Simulation summary

[r2SCAN+rVV10] dried a-SiO2 with strained, exposed Si atoms and 1.4 free OH groups per nm², Cl atom (bonded to Hf, and to Si of the surface; Cl-Hf 2.65 Å, Cl-surface Si 2.21 Å) of intact adsorbed HfCp2Cl2, surface coverage 0.69 nm⁻² (remark: one small patch, and a learned potential made the glass; the surface is metastable, as it has a lower form): height h above the top non-H atom of the adsorbate-free slab = 0.6 Å
[r2SCAN+rVV10] hydroxylated (0001) surface of wurtzite ZnO with 5.6 bridging OH groups per nm², Cl atom (bonded to Al, and to Zn of the surface; Cl-Al 2.38 Å, Cl-surface Zn 2.30 Å) of intact adsorbed AlCl3, surface coverage 0.92 nm⁻² (remark: the slab has an unscreened polarization field; partly dissociated, with a bond stretched by over 18%; at best metastable, as a reacted form is lower; a bond of the surface opens): height h above the top non-H atom of the adsorbate-free slab = 1.0 Å
[r2SCAN+rVV10] clean amorphous Al2O3, Cl atom (bonded to Al, and to Al of the surface; Cl-Al 2.61 Å, Cl-surface Al 2.18 Å) of intact adsorbed AlCl3, surface coverage 0.90 nm⁻² (remark: one small patch, and a learned potential made the glass; partly dissociated, with a bond stretched by over 18%; a bond of the surface opens): height h above the top non-H atom of the adsorbate-free slab = 1.5 Å
[r2SCAN+rVV10] clean β-Si3N4(0001) surface, N atom (bonded to 2 C and Ta, and to Si of the surface; N-C 1.49 to 1.50 Å, N-Ta 2.38 Å, N-surface Si 1.85 Å) of intact adsorbed Ta(NMe2)5, surface coverage 0.67 nm⁻² (remark: the surface is metastable, as it has a lower form; at best metastable, as a reacted form is lower): height h above the top non-H atom of the adsorbate-free slab = 1.5 Å